DFT results

We ran BLYP+U on rhombohedral LiLa2FeO6 (R-3) (remark: not the ground state) and found that its largest spin moment on one atom is 2.958 μB.